| Crystal | System | Theory | Remark | C_Q (e²qQ/h) of ²H [MHz] | Asymmetry parameter of the nuclear quadrupole interaction |
|---|---|---|---|---|---|
| InGaZnO4 (amorphous) | H atom (neighbours In at 1.90 Å (which has 5 O), Zn at 1.96 Å (3 O), In at 1.98 Å (4 O); nearest O at 2.60 and 2.65 Å) at an O vacancy holding two H (charge 0; as two H on metals; the missing O was bonded to 3 In and 1 Zn; nearest metals In at 1.8 Å, Zn at 2.0 Å, In at 2.2 Å, In at 2.6 Å and Ga at 3.5 Å) | HSE06 on r²SCAN geometries | such values missed their lab check, which had only other elements; a learned potential made the glass; includes a lasting rearrangement of the glass | 0.054 | 0.48 |
| amorphous oxide with a metal composition of In:Ga:Zn = 1:1:4 | H atom (of a hydroxyl; nearest O at 1.010 and 1.62 Å; its O has Ga at 1.88 Å (which has 4 O), Zn at 2.05 Å (5 O), Zn at 2.24 Å (5 O)) at interstitial H (charge +1; as a hydroxyl; nearest metals Zn at 2.3 Å, Ga at 2.4 Å, Ga at 2.7 Å, Zn at 2.8 Å and Zn at 3.2 Å) | r²SCAN | such values missed their lab check, which had only other elements; a learned potential made the glass; includes a lasting rearrangement of the glass | 0.174 | 0.10 |
| amorphous In-Ga-Zn oxide (In:Ga:Zn = 2:1:1) | H atom (of a hydroxyl; nearest O at 1.005 and 1.66 Å; its O has In at 2.13 Å (which has 5 O), In at 2.13 Å (6 O), In at 2.53 Å (3 O)) at interstitial H (charge -1; as a hydroxyl; nearest metals In at 2.6 Å, In at 2.6 Å, Ga at 2.6 Å, In at 3.0 Å and In at 3.1 Å) | HSE06 on r²SCAN geometries | such values missed their lab check, which had only other elements; a learned potential made the glass; it may ionize in a larger cell; metals trap two of the electrons, and in HSE06 such forms are almost never as stable as charge +1; includes a lasting rearrangement of the glass | 0.184 | 0.05 |
| amorphous oxide with a metal composition of In:Ga:Zn = 10:1:1 | H atom (neighbours Zn at 1.82 Å (which has 5 O), In at 1.97 Å (5 O), In at 2.11 Å (6 O); nearest O at 2.44 and 2.49 Å) at interstitial H (charge -1; as H on metal; nearest metals Zn at 1.8 Å, In at 2.0 Å, In at 2.1 Å, Zn at 3.2 Å and In at 3.3 Å) | LAK on r²SCAN geometries | such values missed their lab check, which had only other elements; a learned potential made the glass; usually not the lowest form at this charge | 0.042 | 0.74 |
| amorphous oxide with a metal composition of In:Ga:Zn = 1:3:2 | H atom (neighbours Zn at 1.58 Å (which has 4 O); nearest O at 2.56 and 2.56 Å) at interstitial H (charge -1; as H on metal; nearest metals Zn at 1.6 Å, Ga at 2.2 Å, Zn at 2.7 Å, Ga at 2.9 Å and In at 3.0 Å) | HSE06 on r²SCAN geometries | such values missed their lab check, which had only other elements; a learned potential made the glass; usually not the lowest form at this charge | 0.071 | 0.07 |
| a-In-Zn-O (cation ratio In:Zn = 1:5) | H atom (of a hydroxyl; nearest O at 0.996 and 1.63 Å; its O has Zn at 1.95 Å (which has 4 O), In at 2.23 Å (5 O)) at interstitial H (charge -1; as a hydroxyl; nearest metals Zn at 2.4 Å, Zn at 2.5 Å, In at 2.6 Å, Zn at 2.7 Å and In at 2.9 Å) | r²SCAN | such values missed their lab check, which had only other elements; a learned potential made the glass; it may ionize in a larger cell; metals trap two of the electrons, and in HSE06 such forms are almost never as stable as charge +1 | 0.199 | 0.09 |
| In2O3 (amorphous) | H atom (of a hydroxyl; nearest O at 0.967 and 2.22 Å; its O has In at 2.15 Å (which has 5 O), In at 2.22 Å (5 O), In at 2.44 Å (6 O)) at interstitial H (charge -1; as a hydroxyl; nearest metals In at 2.5 Å, In at 2.5 Å, In at 2.6 Å, In at 2.8 Å and In at 2.8 Å) | r²SCAN | such values missed their lab check, which had only other elements; a learned potential made the glass; it may ionize in a larger cell; metals trap two of the electrons, and in HSE06 such forms are almost never as stable as charge +1; includes a lasting rearrangement of the glass | 0.291 | 0.02 |
| amorphous oxide with a metal composition of In:Ga:Zn = 1:3:6 | H atom (of a hydroxyl; nearest O at 0.999 and 1.67 Å; its O has Ga at 1.97 Å (which has 4 O), Zn at 2.09 Å (4 O), In at 2.52 Å (4 O)) at interstitial H (charge -1; as a hydroxyl; nearest metals Ga at 2.4 Å, Zn at 2.6 Å, In at 2.7 Å, In at 2.7 Å and Zn at 3.0 Å) | LAK on r²SCAN geometries | such values missed their lab check, which had only other elements; a learned potential made the glass; metals trap two of the electrons, and in HSE06 such forms are almost never as stable as charge +1 | 0.193 | 0.04 |
| amorphous oxide with a metal composition of In:Ga:Zn = 3:1:1 | H atom (of a hydroxyl; nearest O at 0.981 and 1.73 Å; its O has In at 2.23 Å (which has 6 O), In at 2.31 Å (6 O), In at 2.32 Å (7 O)) at interstitial H (charge -1; as a hydroxyl; nearest metals In at 2.5 Å, In at 2.6 Å, In at 2.7 Å, Zn at 2.8 Å and In at 2.8 Å) | r²SCAN | such values missed their lab check, which had only other elements; a learned potential made the glass; metals trap two of the electrons, and in HSE06 such forms are almost never as stable as charge +1; includes a lasting rearrangement of the glass | 0.240 | 0.01 |
| a-In-Ga-O (cation ratio In:Ga = 1:2) | H atom (of a hydroxyl; nearest O at 0.995 and 1.59 Å; its O has Ga at 1.89 Å (which has 5 O), In at 2.22 Å (6 O)) at interstitial H (charge +1; as a hydroxyl; nearest metals Ga at 2.4 Å, Ga at 2.5 Å, In at 2.6 Å, In at 2.9 Å and In at 3.1 Å) | LAK on r²SCAN geometries | such values missed their lab check, which had only other elements; a learned potential made the glass | 0.195 | 0.10 |
| amorphous oxide with a metal composition of In:Ga:Zn = 2:1:2 | H atom (neighbours Zn at 1.60 Å (which has 3 O), In at 2.31 Å (5 O), In at 2.32 Å (4 O); nearest O at 2.73 and 2.80 Å) at an O vacancy holding one H (charge -1; as H on metal; the missing O was bonded to 2 In, 1 Ga and 1 Zn; nearest metals Zn at 1.9 Å, In at 2.0 Å, In at 2.5 Å, Ga at 2.6 Å and Zn at 3.2 Å) | LAK on r²SCAN geometries | such values missed their lab check, which had only other elements; a learned potential made the glass; metals trap two of the electrons, and in HSE06 such forms are almost never as stable as charge +1 | 0.063 | 0.27 |
| amorphous oxide with a metal composition of In:Ga:Zn = 4:2:3 | H atom (of a hydroxyl; nearest O at 0.972 and 2.64 Å; its O has In at 2.20 Å (which has 5 O), In at 2.25 Å (5 O)) at an O vacancy holding two H (charge +2; as one H on metal and a hydroxyl; the missing O was bonded to 4 In; nearest metals In at 2.1 Å, In at 2.3 Å, In at 2.6 Å, In at 2.6 Å and In at 3.3 Å) | HSE06 on r²SCAN geometries | such values missed their lab check, which had only other elements; a learned potential made the glass | 0.287 | 0.04 |
| amorphous In-Ga-Zn oxide (In:Ga:Zn = 5:1:3) | H atom (neighbours Ga at 1.71 Å (which has 4 O), Zn at 1.80 Å (3 O); nearest O at 2.59 and 2.66 Å) at an O vacancy holding one H (charge +1; as H on metal; the missing O was bonded to 1 Ga and 2 Zn; nearest metals Ga at 1.8 Å, Zn at 2.0 Å, Zn at 2.3 Å, Zn at 2.9 Å and Zn at 3.2 Å) | HSE06 on r²SCAN geometries | such values missed their lab check, which had only other elements; a learned potential made the glass | 0.059 | 0.35 |
| amorphous oxide with a metal composition of In:Ga:Zn = 4:1:1 | H atom (of a hydroxyl; nearest O at 0.987 and 1.69 Å; its O has In at 2.12 Å (which has 6 O), In at 2.27 Å (4 O), In at 2.48 Å (6 O)) at interstitial H (charge -1; as a hydroxyl; nearest metals In at 2.3 Å, Zn at 2.4 Å, In at 2.5 Å, Zn at 2.5 Å and In at 2.7 Å) | LAK on r²SCAN geometries | such values missed their lab check, which had only other elements; a learned potential made the glass; it may ionize in a larger cell; metals trap two of the electrons, and in HSE06 such forms are almost never as stable as charge +1 | 0.218 | 0.09 |
| a-Ga-Zn-O (cation ratio Ga:Zn = 1:2) | H atom (neighbours Zn at 1.64 Å (which has 4 O), Zn at 1.79 Å (4 O); nearest O at 2.46 and 2.68 Å) at interstitial H (charge -1; as H on metal; nearest metals Zn at 1.6 Å, Zn at 1.8 Å, Ga at 2.8 Å, Ga at 2.9 Å and Ga at 3.1 Å) | HSE06 on r²SCAN geometries | such values missed their lab check, which had only other elements; a learned potential made the glass; usually not the lowest form at this charge | 0.063 | 0.33 |
| a-In-Ga-O (cation ratio In:Ga = 1:1) | H atom (of a hydroxyl; nearest O at 0.980 and 1.89 Å; its O has In at 2.26 Å (which has 6 O), In at 2.28 Å (5 O), In at 2.33 Å (6 O)) at interstitial H (charge +1; as a hydroxyl; nearest metals In at 2.7 Å, In at 2.7 Å, Ga at 2.8 Å, In at 2.8 Å and In at 2.9 Å) | LAK on r²SCAN geometries | such values missed their lab check, which had only other elements; a learned potential made the glass; includes a lasting rearrangement of the glass | 0.250 | 0.04 |